First-principles data

Q: What does DFT (r2SCAN) give for the (001) surface of Sc3Hf2N4 (C2/m) (6.7 Å film)?
A: The mean NN distance is 2.149 Å, the separation of the film's two opposite outermost atomic planes is 5.120 Å and the shortest nearest-neighbor distance is 2.074 Å.

Q: What does DFT (r2SCAN) give for CaPb3O2Po2 (Imma, No. 74) (remark: doubtful)?
A: The harmonic mean of the directional hole effective masses is 0.267 m_0.

Q: What does SOGGA give for a neutral native nitrogen interstitial (N_i) in B3N2As (P3m1, No. 156) (48-atom cell)?
A: The DOS near EF (about ±0.4 eV) is 0.066 states/eV per atom.

Q: What does r2SCAN+SOC give for calcium on the yttrium site (CaY) in YZn6Ga2 (P4/mmm, No. 123) (1 in 4) (remark: doubtful: it includes the strain energy of another functional's geometry)?
A: The substitutional energy is 0.42 eV.